DFT results

Crystal, System, Functional, Remark, Hf 4f7/2 relative binding energy (substrate line set to zero) [eV], Initial-state component of the Hf 4f7/2 binding energy shift with respect to the substrate line [eV], Final-state contribution to the Hf 4f7/2 core-level shift relative to the substrate peak [eV]
bare (001) surface of monoclinic HfO₂, "surface Hf atom (bonded to 6 O, and to O of the adsorbate; 1.1 Å below the adsorbate-free surface's top heavy atom) beside intact adsorbed Si(OEt)4, coverage 0.95 per nm²", r2SCAN ΔSCF on r2SCAN+rVV10 geometries, "its lab check passed, but had no case like this; the surface is metastable, as it has a lower form; partly dissociated, with a bond stretched by over 18%; at best metastable, as a reacted form is lower; less sure for a transition metal in a compound", 0.34, 0.29, 0.05